- PrRuGe (P4/nmm), (100) surface, 4.2 Å film: BEEF-vdW net moment 0.6 μB/atom
- Ge2Si9C (Cm), neutral Si vacancy (site 2 of 5), 48-atom cell, from the pure elements: r2SCAN meta-GGA (remark: doubtful) defect formation energy 2.6 eV
- TaMo2 (I4/mmm): vdW-DF-cx density of states within about 0.4 eV of the Fermi level 0.482 states/eV per atom
- YCu3Ga2 (P6/mmm), Zn-for-Ga substitution (ZnGa), 1 in every 12 substituted: PET-OMAD-S (machine-learned potential) substitution energy 0.3 eV
- wolframite-type NiMoO4, Cd-for-Ni substitution (CdNi), 1 in every 4 substituted: r2SCAN meta-GGA (remark: not the ground state) lattice constant a 4.672 Å, lattice constant b 5.735 Å, lattice constant c 4.916 Å, mean distance from the doped site to its 6 nearest neighbours 2.220 Å, change in volume per atom 4.671 %
- FeCo7Ni2 (P3m1), Zn substituting for Co (site 3 of 7), 14.3% Zn: r2SCAN meta-GGA (remark: doubtful) net spin moment of the cell 14.38 μB
- NbIr3 (Pm-3m), Ta-for-Ir substitution (TaIr), 1 in every 24 substituted: r2SCAN meta-GGA density of states within about 0.4 eV of the Fermi level 0.428 states/eV per atom
- ordered CaMg0.5Zn1.5 (R-3m), neutral Ca on the Mg site (CaMg), 24-atom simulation cell, with respect to the elemental phases: DFT (PBEsol) defect formation energy 0.8 eV